crystal, space group, case, method, remark, result
ScAgLi2, "Fm-3m, no. 225", with the lattice vectors of ScAgZn2, WC, -, density of states within about 0.2 eV of the Fermi energy 1.279 states/eV per atom; mean magnitude of the group velocity on the Fermi surface 2.620 10⁵ m/s
Co4RuSi5, P4/m, -, HISS, -, V/N 10 Å^3/atom
Eu2MgZnAl6, "C222, no. 21", -, PET-OMat-S (machine-learned potential), -, V/N 22 Å^3/atom
KFeTa2O6, "Fm-3m, no. 225", -, MS2, not the ground state; doubtful, density of states within about 0.2 eV of the Fermi energy 0.494 states/eV per atom
CaPdGe, P21/c, on the lattice of CaPdSi, HSE12s, -, density of states within about 0.4 eV of the Fermi energy 0.327 states/eV per atom
BaAgAl3, I4mm, -, PBEsol+U, -, density of states within about 0.2 eV of the Fermi energy 0.464 states/eV per atom
Ti2BAs, "Cmcm, no. 63", -, DFT (PBEsol), -, frequency of the lowest Γ-point optical mode (negative values denote imaginary frequencies) 94.26 1/cm
Cd2Mg5S7, "R3m, no. 160", -, MACE-MPA-0 (machine-learned potential), -, formation energy per atom -1.2 eV/atom